Boltzmann equation in r2SCAN predicts that TlBaIO₆ in P312 has a r2SCAN BTE coherent share of κ_lat at 300 K of 7.39 %, a max/min LTC anisotropy at 300 K (DFT-r2SCAN + BTE) of 1.27, a lowest directional κL at 300 K (r2SCAN, phonon BTE) of 1.83 W m-1 K-1, an average phonon linewidth-to-frequency ratio at 300 K from the Boltzmann transport equation with r2SCAN of 2.82 % and an average lattice thermal conductivity at 300 K (r2SCAN) of 2.16 W m-1 K-1.
r2SCAN+U predicts that Ba₄CaCu₂V₄F₂₈ in C2 has a lowest optical phonon frequency at Γ of 28 cm⁻¹.
As measured, HgTe (F-43m) has a thermal conductivity of 2 W/(m K) (298 K, undoped) and a thermal conductivity of 2 W/(m K) (sphalerite, 300 K). HSE06 predicts that coloradoite (HgTe) (temperature: 300) (remark: without scattering by electrons) has a BTE-calculated κ_latt in the direction of easiest heat flow at 300 K (DFT-HSE06) of 2.37 W m-1 K-1, a κL,avg (300 K, isotopically pure, BTE, HSE06) of 2.39 W m-1 K-1, a 300 K lattice thermal conductivity (LTC) along a from the Peierls–Boltzmann equation using HSE06 of 2.37 W m-1 K-1, a HSE06-BTE κl ∥ b at 300 K of 2.37 W m-1 K-1 and a phonon thermal conductivity along c at 300 K from Boltzmann transport calculations with the HSE06 hybrid functional of 2.37 W m-1 K-1.
r²SCAN gives Ag₃GeO₄ in P-1 a net magnetization of 0.00 μB/atom.
r²SCAN gives Y₂CuGe₄O₁₂ in P-1 a mean free path above which phonons carry half of the heat at 300 K (Boltzmann transport, r²SCAN) of 23.9 nm and a fractional four-phonon contribution to the inverse lifetime of heat-carrying phonons at 300 K from Boltzmann transport theory at the r2SCAN level of 15.2 %.
r²SCAN predicts that SrGeTeO₆ in P312 has a κL along the highest-κ direction at 300 K (r2SCAN, BTE) of 12.31 W m-1 K-1.
r²SCAN gives GaV3O9 in C2/c a net magnetization of 0.00 μB/atom.
In experiments on BiAsO4 (phase not stated), the formation enthalpy is -795.21 kJ/mol (298.15 K). r2SCAN+rVV10 gives BiAsO4 in I41/a a formation energy from the elements of -1.50 eV per atom.
strained cells' levels (r2SCAN, without spin-orbit coupling) gives Ag₂Ga₂SeS₃ in C2 a deformation potential constant E1 for electrons of 5.8 eV.
HSE06 gives Al2SiO4F2 in Pnma a net magnetization of 0.00 μB/atom.
the bands' velocities (r2SCAN, with PBEsol's spin-orbit correction) predicts that AgI₂ in C2/m has a r2SCAN plasma frequency of 3.30 eV.
r2SCAN+rVV10 gives Tl₂PdSe₂ in Pbam a density of 8.82 g/cc, an energy above the convex hull of competing phases of -4 meV per atom, a cohesive energy (E_coh) of 3.34 eV per atom and a DOS at the Fermi level of 0.08 per eV per atom.
When CuIn3Se5 (ordered vacancy compound) is measured, the band gap is 1.21 eV. HSE06 gives CuIn₃Se₅ in C222₁ a theoretical smallest valence-to-conduction band separation at the same k-point of 0.84 eV and a theoretical band gap with SOC of 0.78 eV.
r2SCAN+rVV10 gives ZnAlPSe in R3m a theoretical VBM–CBM gap of 2.41 eV.
HSE06+D3 predicts that NaTlTe in P4/nmm has an average volume per atom of 29.8 Å3/atom.
r²SCAN gives ScAuSi in P-6m2 a density of 8.46 g/cc, an energy above the convex hull of competing phases of -58 meV per atom, a cohesive energy (E_coh) of 4.84 eV per atom and a DOS at the Fermi level of 0.12 per eV per atom.
the Bethe-Salpeter equation (on r2SCAN's bands) predicts that Sr₃Lu₄O₉ in R32 has a BSE binding energy of the lowest singlet exciton of 0.410 eV, a first bright exciton's oscillator strength in its most strongly absorbed polarisation of 1.5 per nm³, a total oscillator strength f_tot of the first bright exciton of 0.49 per nm³, an energy difference ΔE between the first non-dark singlet state and the lowest singlet state of 0.000 meV and an E(first bright exciton) − E(S1) of 0.000 meV.
HSE06 gives wurtzite MgTe in P6₃mc an electronic contribution to the dielectric constant of 4.97, a lowest optical phonon frequency at Γ of 41 cm⁻¹ and a highest zone-centre phonon wavenumber with the longitudinal-optical (LO) correction of 287 cm⁻¹.
r²SCAN gives the (221) face of Y₃GaO₆ in Cmc2₁ (remark: may be polar) a surface energy per unit area of 1.26 J/m².
r²SCAN predicts that antiperovskite Mn₃ZnN in Pm-3m has a formation energy from the elements of -0.36 eV per atom.
HSE06 predicts that CuCd₂AlS₄ in I-4 has a theoretical VBM–CBM gap of 2.22 eV.
r²SCAN predicts that Zr₈C₄N in R-3m has a λ⟨ω²⟩ (r2SCAN, with any SOC correction) of 387 meV² and a logarithmic average phonon frequency ω_log in r2SCAN, including any spin-orbit correction of 31.4 meV.
r2SCAN+rVV10 predicts that the (11-22) face of Na₂CdS₂ in P3m1 has a surface energy per unit area of 0.50 J/m².
r2SCAN+rVV10 gives CaGa₂S₄ in Cccm a net magnetization of 0.00 μB/atom.
Boltzmann equation in PET-MAD, on a structure that the potential relaxed and DFT didn't predicts that ZrSi2O6 in C2/c (temperature: 300) has a coherence fraction κC/κL at 300 K (MLIP, BTE) of 4.09 %, a MLIP-BTE ratio of four-phonon to total scattering for heat-conducting modes at T = 300 K of 12.6 %, a phonon MFP at 50% of cumulative κL at 300 K from the Boltzmann transport equation with an MLIP of 32.0 nm, a MLIP lattice thermal conductivity in the a direction at 300 K from the phonon BTE of 6.17 W m-1 K-1, a lattice contribution to the thermal conductivity along b at 300 K (Boltzmann transport, ML interatomic potential) of 6.81 W m-1 K-1 and a lattice thermal conductivity along the c axis at 300 K (BTE, MLIP) of 11.11 W m-1 K-1.
r2SCAN+DMFT at 600 K predicts that BiCo₂O₆ in P-31m (remark: with mostly assumed scattering) has an electronic thermal conductivity κe in the paramagnetic state at 600 K from DMFT of 8.0 W m-1 K-1.
r2SCAN, from the optical spectrum predicts that MoCoB in Pnma has a Drude plasma frequency of 2.02 eV.
Boltzmann equation in r2SCAN predicts that Y₆WO₁₂ in R-3 has a r2SCAN BTE coherent share of κ_lat at 300 K of 11.86 %, a max/min LTC anisotropy at 300 K (DFT-r2SCAN + BTE) of 1.33, a lowest directional κL at 300 K (r2SCAN, phonon BTE) of 4.06 W m-1 K-1, an average phonon linewidth-to-frequency ratio at 300 K from the Boltzmann transport equation with r2SCAN of 2.47 % and a direction-averaged lattice contribution to the thermal conductivity at 300 K from Boltzmann transport theory at the r2SCAN level of 4.51 W m-1 K-1.
r²SCAN gives La₄GeS₃ in I4/mmm an elastic shear modulus of 44 GPa and a modulus of elasticity in tension of 110 GPa.
Experiment gives Y2O3 (cubic, Ia-3) a band gap of 5.6 eV. DD-r2SCANH with spin-orbit coupling predicts that Gd2S3-type Y₂O₃ in Pnma has a theoretical VBM–CBM gap of 5.18 eV.
r²SCAN gives La3Ge7 in Cmmm an energy width of the hyperbolic regime of 0.00 eV, a C*ab of 5, a CIELAB lightness of 80, an a* value of 4, a CIELAB b* of 3 and a minimum principal-axis plasma energy ħω_p,min of 2.27 eV.
r²SCAN predicts that Zr₃AlC in P4/mbm (spin-orbit: if heavy) has a smallest principal value of the phonon-limited resistivity tensor at 300 K of 35.85 μΩ-cm, a ρ_max/ρ_min over crystal directions of 1.09, a r2SCAN Ziman electron-phonon resistivity at 77 K, SOC-corrected where applicable of 5.64 μΩ-cm, a r2SCAN phonon-limited temperature coefficient of resistivity α at 300 K with any correction for spin-orbit coupling of 0.381 % per K, a τ_Drude (300 K, r2SCAN, SOC-corrected where applicable) of 14.1 fs and an unscreened plasma frequency (r2SCAN, spin-orbit corrected where applicable) of 3.02 eV.